compound & case & theory & result \\
\hline
isolated neutral Na–Ca atom pair & lowest-lying state found, taken as positive with the positive pole at Ca & scalar-relativistic r2SCAN & dipole moment at a separation of 0.125 Å -1.85 D; dipole moment at a separation of 0.15 Å -2.40 D; dipole moment at a separation of 0.2 Å -3.23 D; dipole moment at a separation of 0.25 Å 2.73 D; dipole moment at a separation of 0.3 Å 1.25 D; dipole moment at a separation of 0.35 Å 0.32 D \\
gaseous Cr(dmap)3 & dmap: 1-dimethylamino-2-propoxo & PBE0-D3(BJ) & permanent dipole moment 3.21 D; energy of the highest-lying occupied molecular orbital -5.11 eV; calculated HOMO-LUMO energy gap 4.74 eV; zero-point correction 1369.2 kJ mol⁻¹; S°(298 K) 712 J/(mol K); ω of the strongest IR band (harmonic) 3018 cm⁻¹ \\
gaseous Rh(CH2CHCHCH2)Cl & - & ωB97X-D3(BJ) & permanent dipole moment 5.50 D \\
gaseous WO2I & name: iododioxotungsten & ωB97M-V without VV10//ωB97X-D3(BJ) & total dipole moment 2.84 D \\
gaseous CFClBrI & name: bromochlorofluoroiodomethane & ωB97M-V without VV10//ωB97X-D3(BJ) & total dipole moment 0.74 D \\
gaseous TiCl4(SMe2) & - & PBE0-D3(BJ) & permanent dipole moment 5.14 D; energy of the highest-lying occupied molecular orbital -7.84 eV; calculated HOMO-LUMO energy gap 4.52 eV; zero-point correction 219.4 kJ mol⁻¹; S°(298 K) 480 J/(mol K); ω of the strongest IR band (harmonic) 470 cm⁻¹ \\
gaseous MoH(SiHCl2)(CO)5 & - & ωB97X-D3(BJ) & permanent dipole moment 2.56 D \\
isolated neutral F–Cl atom pair & lowest-lying state found, taken as positive with the positive pole at Cl & scalar-relativistic r2SCAN & dipole moment at a separation of 0.8 Å -4.39 D; dipole moment at a separation of 0.9 Å -3.76 D; dipole moment at a separation of 1 Å -2.93 D; dipole moment at a separation of 1.1 Å -2.09 D; dipole moment at a separation of 1.2 Å -1.33 D; dipole moment at a separation of 1.3 Å -0.68 D \\
isolated neutral Be–B atom pair & lowest-lying state found, taken as positive with the positive pole at B & scalar-relativistic r2SCAN & dipole moment at a separation of 1.2 Å -2.03 D; dipole moment at a separation of 1.3 Å -2.19 D; dipole moment at a separation of 1.4 Å -2.26 D; dipole moment at a separation of 1.5 Å -2.28 D \\
gaseous RuHF2 & name: difluorohydridoruthenium & ωB97M-V without VV10//ωB97X-D3(BJ) & total dipole moment 0.55 D \\
gaseous Co(CO)2(NO)(CNMe) & CNMe: methyl isocyanide & PBE0-D3(BJ) & permanent dipole moment 5.73 D; energy of the highest-lying occupied molecular orbital -6.23 eV; calculated HOMO-LUMO energy gap 4.98 eV; zero-point correction 188.8 kJ mol⁻¹; S°(298 K) 465 J/(mol K); ω of the strongest IR band (harmonic) 1897 cm⁻¹ \\
gaseous Cu(C5H2F7N2)2 (C5H2F7N2 has SMILES N=C(C(F)=C([NH-])C(F)(F)F)C(F)(F)F) & from the crystal with space group P21/c, 4 formula units per primitive cell & rev-vdW-DF2 & total dipole moment 0.00 D; average Cu–N bond length 1.942 angstrom \\
an isolated pair of neutral H and Ge atoms & lowest electronic state found, positive if the Ge end is positive & scalar-relativistic r2SCAN & dipole moment at a separation of 0.05 Å -0.06 D; dipole moment at a separation of 0.07 Å -0.05 D; dipole moment at a separation of 0.1 Å -0.02 D; dipole moment at a separation of 0.125 Å 0.02 D; dipole moment at a separation of 0.15 Å 0.04 D; dipole moment at a separation of 0.2 Å 0.05 D \\
gaseous GaMe(OMe) & name: methoxo(methyl)gallium & ωB97M-V without VV10//ωB97X-D3(BJ) & total dipole moment 1.03 D \\
gaseous ZrF4(NH3) & - & PBE0-D3(BJ) & permanent dipole moment 5.31 D; energy of the highest-lying occupied molecular orbital -10.27 eV; calculated HOMO-LUMO energy gap 9.40 eV; zero-point correction 121.8 kJ mol⁻¹; S°(298 K) 389 J/(mol K); ω of the strongest IR band (harmonic) 653 cm⁻¹ \\
gaseous W(SiMe3)F5 & name: pentafluoro(trimethylsilyl)tungsten & ωB97M-V without VV10//ωB97X-D3(BJ) & total dipole moment 3.24 D \\
gaseous ZnMe(OSiMe3) & name: methyl(trimethylsiloxo)zinc & ωB97M-V without VV10//ωB97X-D3(BJ) & total dipole moment 1.51 D \\
gaseous ZrI3 & - & PBE0-D3(BJ) & permanent dipole moment 0.00 D; energy of the highest-lying occupied molecular orbital -6.23 eV; calculated HOMO-LUMO energy gap 3.33 eV; zero-point correction 4.8 kJ mol⁻¹; S°(298 K) 391 J/(mol K); ω of the strongest IR band (harmonic) 265 cm⁻¹ \\
gaseous Mo(C2Me2)(CO)5 & C2Me2: 2-butyne & PBE0-D3(BJ) & permanent dipole moment 4.51 D; energy of the highest-lying occupied molecular orbital -6.19 eV; calculated HOMO-LUMO energy gap 4.56 eV; zero-point correction 335.4 kJ mol⁻¹; S°(298 K) 567 J/(mol K); ω of the strongest IR band (harmonic) 2059 cm⁻¹ \\
gaseous Ru(CH3O)(dmpd) & dmpd: 2,4-dimethylpentadienyl & ωB97X-D3(BJ) & permanent dipole moment 1.68 D \\
gaseous Zn(hfac)2 & from the crystal with space group C2/c, 4 formula units per primitive cell, an ordered model of a disordered crystal & rev-vdW-DF2 & total dipole moment 0.03 D; harmonic frequency of the softest vibrational mode 10 cm⁻¹; average Zn–O bond length 1.954 angstrom \\
gaseous GeOF & name: fluorooxogermanium & ωB97M-V without VV10//ωB97X-D3(BJ) & total dipole moment 2.51 D \\
gaseous Ga2(C4H10N2O2)(Me)4 (C4H10N2O2 has SMILES CN([O-])CCN(C)[O-]) & from the crystal with space group Pbcn, 4 formula units per primitive cell & rev-vdW-DF2 & total dipole moment 3.91 D; average Ga–O bond length 1.932 angstrom; average Ga–C bond length 1.973 angstrom; average Ga–N bond length 2.103 angstrom \\
isolated neutral N–La atom pair & lowest-lying state found, taken as positive with the positive pole at La & scalar-relativistic r2SCAN & dipole moment at a separation of 1.1 Å 2.35 D; dipole moment at a separation of 1.2 Å 2.82 D; dipole moment at a separation of 1.3 Å 3.59 D; dipole moment at a separation of 1.4 Å 4.46 D; dipole moment at a separation of 1.5 Å 5.33 D \\